C3 Ge3 Si5 Sn1 (#156) was studied in PET-MAD-S 1.6 (machine-learned potential) (remark: without LO-TO splitting), where its highest Γ-point phonon frequency equals 799 cm-1.
Within LAK, Ge4 Ni4 Pd3 Si1 (#107) (-1% (001) biaxial strain) is found to have a calculated band gap Eg of 0.00 eV.
Mo2 N4 Ta1 W1 (#156) was studied in DFT-PBEsol, where its DOS near EF (about ±0.2 eV) equals 0.343 states/eV per atom.
ZrGeO4 (P4/nbm) was studied in DFT-PBE, where its effective mass of electrons equals 1.08 m₀.
Within DFT-r2SCAN, S2 Sn1 Ta1 (#194) is found to have a formation energy of -0.94 eV atom⁻¹.
Within PET-OMat-S (machine-learned potential), RhCu (Cm) is found to have a volume of 13.2 A^3/atom.
Mo1 O6 W1 (#35) (uniaxial [001] strain of -1.5%) was studied in DFT-r2SCAN (remark: doubtful), where its hole effective mass mh* harmonically averaged over directions equals 1.808 m₀.
K4MnSi2O7 (P-1) was studied in DFT-r2SCAN, where its magnetic moment per atom equals 0.36 μB per atom.
Mg1 O4 Sn1 Zn2 (#111) (at a pressure of 12 GPa) was studied in DFT-PBE (remark: doubtful), where its hole effective mass mh* harmonically averaged over directions equals 1.582 m₀.
Li7Sn2 (Cmmm) was studied in r²SCAN+SOC, where its B0 equals 29 GPa.
GeSb2Se2Te2 (I-4m2) was studied in MS2 (remark: doubtful: it includes the strain energy of another functional's geometry), where its formation energy equals -0.06 eV atom⁻¹.
Co3 Ge1 Ni1 Si3 (#6) was studied in DFT (LDA) (remark: doubtful: it includes the strain energy of another functional's geometry), where its formation energy equals -0.56 eV atom⁻¹.